Calculated properties

We ran DFT (r2SCAN) on ZrNa2F6 (Pmn21, No. 31) and found that its formation energy is -3.6 eV per atom.
When Pt2Na2O3 (I41/amd, No. 141) is calculated with DFT (r2SCAN), the magnetic moment is 0.0 μB per atom.
When Ba3AsO (Cmcm) is calculated with r2SCAN+rVV10, the magnetic moment is 0.2 μB per atom.
When IrOs3B4 (P-6m2, No. 187) is calculated with DFT-PBEsol, the density is 16.26 g/cm³ and the states at Fermi level is 0.27 per eV per atom.
We ran hybrid DFT (HSE06) on beta-VO(PO4) (Pnma) and found that its calculated least direct gap is 3.37 eV.
When CuYPbS3 (Pnma, No. 62) is calculated with hybrid DFT (HSE06), the calculated least direct gap is 2.49 eV.
We ran DFT (r2SCAN) on Fe2LuSi2 (I4/mmm, No. 139) and found that its density is 7.61 g/cm³, its energy above competing phases is -35 meV/atom, its cohesive energy is 5.16 eV/atom and its states at Fermi level is 0.30 per eV per atom.
We ran DFT (r2SCAN) on double perovskite InAgCs2F6 and found that its volume is 19 Å³ per atom.
When Os3Ir/Os(0001) at 400 °C and 100 Pa is calculated with VASP (RPBE) (remark: counted from water less hydrogen), the energy of adsorbed O is 0.03 eV.
We ran DFT (r2SCAN) on Sn2AgPtLa (P4/nmm, No. 129) and found that its volume is 24 Å³ per atom.
We ran our DFT code (r2SCAN) on BP (dopant: Be, doping density: 10^17/cm³, growth: 1100 °C at anion share 0.5) (remark: an upper limit) and found that its log10 of the compensating charge per cm³ is 12.
We ran DFT-PBEsol on GaIn3As4 at −1% strain and found that its energy above the binaries is 13.2 meV per atom.
When GaAs grown in a hydrogen ambient (10^−1 bar, 600 °C, anion share 0.38) with Zn at a doping level of 10^16.4 cm⁻³ and given a post-growth anneal at 400 °C is calculated with VASP (PBEsol with hybrid band edges) (remark: an upper limit), the log10 of the compensating charge per cm³ is 12.
We ran r2SCAN+rVV10 on 2H-TaTe2 and found that its formation energy is -0.4 eV per atom.
When CN|Ge4|H with 4.5×10¹² electrons per cm² is calculated with our DFT code (LDA, rigid bands), the Stark shift of the gap is -11 meV, the gate voltage is -3.70 V and the capacitance-equivalent thickness is 2.41 nm.
When Th3LuCsAs5 (R3m, No. 160) is calculated with DFT-PBE, the density is 7.70 g/cm³, the cohesive energy is 5.06 eV/atom and the states at Fermi level is 0.23 per eV per atom.